## Sc3Sb2S [P-3m1]
r2SCAN+rVV10 results
magnetic moment per atom: 0.00 μ_B/atom

## Lu(SeO3)F [P2_1/m]
HSE06 results
magnetic moment per atom: 0.00 μ_B/atom

## Cu3Al [P4/nmm]
r2SCAN results
magnetic moment per atom: 0.00 μ_B/atom

## Magnéli phase V9O17
r2SCAN+U results
remark: the magnetic order is undecided
magnetic moment per atom: 0.42 μ_B/atom

## Sr7Pa4MoF44 [P1]
r2SCAN results
remark: the magnetic order is undecided
magnetic moment per atom: 0.04 μ_B/atom

## Zr5Ga3 [I4/mcm]
r2SCAN results
magnetic moment per atom: 0.33 μ_B/atom

## MgRh7 [Fm-3m]
r2SCAN results
magnetic moment per atom: 0.00 μ_B/atom

## YSc2O4 [Cmcm]
r2SCAN+rVV10 results
magnetic moment per atom: 0.00 μ_B/atom

## Sc2Al [P6_3/mmc]
r2SCAN results
magnetic moment per atom: 0.26 μ_B/atom

## Hg3SnO2F6 [P-3m1]
HSE06+D3 results
magnetic moment per atom: 0.00 μ_B/atom

## AuIn15Ga16Sb32 [I-4m2]
r2SCAN+rVV10 results
magnetic moment per atom: 0.00 μ_B/atom

## Ba2HfTiO6 [Fm-3m]
HSE06 results
magnetic moment per atom: 0.00 μ_B/atom

## Hf2Zr2O [Cmce]
r2SCAN results
magnetic moment per atom: 0.00 μ_B/atom

## indium sulphide (In2S3) [P6_1]
HSE06 results
magnetic moment per atom: 0.00 μ_B/atom

## KSbTeO6 [P-31c]
HSE06 results
magnetic moment per atom: 0.00 μ_B/atom

## Fe3GaAl2 [Pmmm]
r2SCAN results
magnetic moment per atom: 0.00 μ_B/atom